First-principles data

HISS predicts that a N interstitial defect in monoclinic HfO2 (space group #14) (net spin moment: 1 μB for charge +2, 0 μB for charge +1) (remark: the host also self-traps holes; such values missed their lab check) has a vertical PL energy, valence band hole captured by the defect at q = +1 of 0.63 eV and a vertical photoionization energy for hole emission from charge state +2 of 4.77 eV.